Calculated properties

transition state for the gas-phase silylation reaction HfF4 + SiH4 → Hf(SiH3)F3 + HF, singlet path by ωB97X-D3(BJ) => breaking hafnium–fluorine bond distance 2.21 Å, Mayer bond index of the breaking Hf···F bond 0.39, breaking hydrogen–silicon bond distance 2.00 Å, Mayer bond index of the breaking H···Si bond 0.25, d(Hf–Si) of the forming bond 2.85 Å, MBO of the forming Hf–Si bond 0.65
ReBe2 [P63/mmc], r2SCAN structure by r²SCAN => a-axis ρ₀λ figure of merit in the constant-mean-free-path approximation 11.1 ×10⁻¹⁶ Ω m², (ρ₀λ)_c, constant mean free path 7.46 ×10⁻¹⁶ Ω m², constant-mean-free-path ρλ (harmonic mean over the three principal axes) 9.54 ×10⁻¹⁶ Ω m²